{"compound": "single adsorbed W atom on θ-TaN(0001) bearing a full NH layer at the next N positions", "method": "rev-vdW-DF2", "remark": "the adatom is metastable, as it's lower once it enters or rearranges the surface; it has partly or wholly broken a bond of the surface; an idealized termination", "shortest distance to an H atom at the most stable adsorption site [angstrom]": 1.79, "zad − z_top(clean) at the lowest-energy site [angstrom]": -0.01, "Bader charge in the most favourable adsorption site [e]": 1.72, "size of the adatom's Hirshfeld spin moment at its lowest-energy binding site [μB]": 0.19}